Simulation summary

Ni2Te3 (space group R-3c) / r²SCAN / elastic constant C$_{11}$: 138 GPa / elastic constant C$_{12}$: 55.0 GPa / elastic constant C$_{13}$: 71.1 GPa / elastic constant C$_{33}$: 90.1 GPa / elastic constant C$_{44}$: 30.9 GPa / elastic constant C$_{14}$: 0.5 GPa
TiZnInGa intermetallic (space group Pmmm) / r²SCAN / elastic constant C$_{44}$: 65.3 GPa / elastic constant C$_{55}$: 63.0 GPa / elastic constant C$_{66}$: 55.3 GPa
TeSeF (space group P-1) / r2SCAN+rVV10 / elastic constant C$_{45}$: -2.2 GPa / elastic constant C$_{46}$: -1.0 GPa / elastic constant C$_{56}$: -3.7 GPa
C$_{11}$H$_{12}$Cl$_{2}$ (space group P-1) / r2SCAN+rVV10 / elastic constant C$_{44}$: 8.1 GPa / elastic constant C$_{55}$: 6.0 GPa / elastic constant C$_{66}$: 6.4 GPa / elastic constant C$_{14}$: -1.6 GPa / elastic constant C$_{15}$: 3.4 GPa / elastic constant C$_{16}$: 0.3 GPa